amorphous Ga-Zn oxide (Ga:Zn = 5:1), O atom (bonded to 3 Ga; 2.83 Å from the defect) at an O vacancy holding one H (charge +1; as H on metal; the missing O was bonded to 3 Ga; nearest metals Ga at 1.8 Å, Ga at 2.3 Å, Ga at 3.1 Å, Zn at 3.1 Å and Ga at 3.5 Å) by DFT (r2SCAN) (remark: not checked against measurements; a learned potential made the glass; without the cell's charged background, about 0.2 eV higher per unit of positive charge; with the core hole its sign may differ) -> initial-state ΔBE(O 1s) vs. the O mean in the defect-free film 0.49 eV, ΔEB(O 1s, initial state) with respect to the same site in the defect-free cell -0.09 eV
sinoite (disilicon dinitride oxide), pair made of aluminum on the silicon site and boron on the silicon site, charge 0, spin 1, about C1 symmetry, nucleus: B with 1 O at 1.44 Å and 3 N at 1.54 to 1.66 Å, part of the defect, 1.58 Å from the atom with the most spin by r²SCAN on HSE06 geometries (remark: in a test radical the isotropic part was over 25% off the all-electron value) -> ¹¹B isotropic HFCC -18.2 MHz, A_dip(¹¹B) (A∥ = A_iso + 2A_dip) 0.84 MHz
alpha-aluminum oxide, cobalt on the aluminum site, charge -1, spin 3/2, about C3 symmetry, nucleus: Co with 6 O at 1.97 to 2.14 Å, part of the defect and with the most spin by hybrid DFT (HSE06) (remark: transition-metal guests' couplings missed their lab check; the orbital term is left out, and may be large) -> smallest-magnitude principal value of the ⁵⁹Co hyperfine tensor -113 MHz, cobalt-59 hyperfine coupling tensor eigenvalue with the second-largest absolute value -185 MHz, principal value of A(⁵⁹Co) with the largest absolute value -185 MHz, core-polarization contribution to the isotropic hyperfine coupling of ⁵⁹Co -230 MHz
a free-standing (011) film of 8 cation layers cut from monoclinic (P21/c) Hf0.5Zr0.5O2, Hf and Zr in alternate planes, with 1 × (O added as a peroxide) on each face per 38 Å² cell by one-shot HSE06 on r²SCAN+rVV10 orbitals and geometries (remark: not checked against measurements) -> surface energy per unit area (mean of both faces, relative to the crystal and free O2 at 0 K) 1.65 J/m^2, relative energy (references: bulk monoclinic P21/c and free O2, 0 K) 482.5 meV per cation, oxygen adsorption energy E_ads per adatom in the peroxo configuration, with respect to the clean film and O2 (exothermic if negative) 0.231 eV, Δ(E_vac − E_VBM) relative to the bare film (bulk VBM, mean of the two faces) 1.24 eV
reaction chd* → cyclo[CH2CHCHCHCHCH]* + H* on Ir(111) precovered with 1.9 (MeCp) per nm², 1.61 nm² cell, chd: 1,3-cyclohexadiene by rev-vdW-DF2 (remark: this method missed its lab check on clean surfaces' barriers; the clean surface's cell may differ in width) -> ETS(covered) − ETS(clean), both relative to the gas phase 0.56 eV
substrate-free HfO2 film 8 cation layers thick, cut parallel to the (011) plane of the non-polar Pbcn crystal, indexed with a = 4.9 Å, b = 5.7 Å, c = 5.2 Å, coverage of 2 H2O per 38 Å² on each surface by PBEsol on r²SCAN+rVV10 geometries (remark: not checked against measurements) -> relative energy (references: bulk monoclinic P21/c and free H2O, 0 K) 230.5 meV per cation, ΔE_bulk of the parent phase relative to the m-phase (P21/c) 133.1 meV per cation
indium zinc oxide (amorphous, 1 In per 2 Zn), O atom (neighbours Zn at 1.96 Å (which has 4 O), Zn at 1.99 Å (4 O), In at 2.20 Å (5 O), In at 2.26 Å (6 O)), quenched structure 2, no defects, broadening of 1 eV, energy axis shifted so the ZnO peak matches experiment by r²SCAN with a full core hole (remark: not checked against measurements; a learned potential made the glass) -> σ_peak (O K-edge absorption, 1st of 3 peaks) 0.96 Mb, O K-edge XANES peak height (absolute cross section, 2nd of 3 peaks) 0.55 Mb, σ_abs at the 3rd of 3 O K-edge peaks 0.40 Mb
bulk nickel (Fm-3m), etch reaction Ni(s) + 2 HCl(g) + 2 N2H4(g) → NiCl2(N2H4)2(g) + H2(g) by r²SCAN+rVV10 (remark: another spin state is close in energy) -> overall ΔE per removed atom -1.81 eV